Simulation summary

compound & space group & system & theory & cleaving energy [J m⁻²] \\
\hline
InGa3Se3S & Pm & nanosheet, 2-layer stack & r²SCAN+D3(BJ) & 0.3 \\
ZrMoSe4 & Cm & nanosheet, 1-layer-thick film & r²SCAN+D3(BJ) & 0.4 \\
Janus SnSSe & P3m1 & nanosheet, 5-layer stack & r²SCAN+D3(BJ) & 0.3 \\
SnS2 & R-3m & sheet, 2 layers & r²SCAN+D3(BJ) & 0.3 \\
HfZr2S6 & P-31m & nanosheet, 2-layer stack & PET-MAD-S 1.6+D3(BJ) (machine-learned potential) & 0.4 \\
HfZrS2Se2 & C2/m & nanosheet, 5-layer stack & r²SCAN+rVV10 & 0.3 \\
Hf3S4Te2 & C2/m & sheet, 2 layers & rev-vdW-DF2 & 0.3 \\
ZnIn2S4 & R3m & sheet, 1 layer & rVV10 & 0.5 \\